Simulation summary

compound; symmetry; case; method; remark; result
low-density non-crystalline InGaZnO4 (mass density 4.75 g/cm³); -; "In atom (neighbours O at 2.01, 2.05, 2.09 and 2.10 Å; nearest metal In at 3.22 Å; 2.15 Å from the defect) at an O vacancy (charge +2; the missing O was bonded to 2 In and 1 Ga; nearest metals In at 2.1 Å, In at 2.3 Å, Ga at 2.7 Å, Ga at 3.3 Å and Ga at 3.9 Å)"; DFT-r2SCAN; "not checked against measurements; a learned potential made the glass; without the cell's charged background, about 0.2 eV higher per unit of positive charge; with the core hole its sign may differ"; "initial-state In 1s binding-energy shift (relative to its element's mean in the defect-free film) 0.29 eV; initial-state In 1s binding-energy shift (relative to the same atom without the defect) 0.57 eV"
Ni2In3 intermetallic; P-3m1, trigonal; -; DFT-r2SCAN; not checked against measurements; "product ρλ of resistivity and mean free path (constant mean free path, along a) 12.9 ×10⁻¹⁶ Ω m²; product ρλ of resistivity and mean free path (constant mean free path, along c) 19.8 ×10⁻¹⁶ Ω m²; product ρλ of resistivity and mean free path (constant mean free path, averaged over directions) 14.6 ×10⁻¹⁶ Ω m²"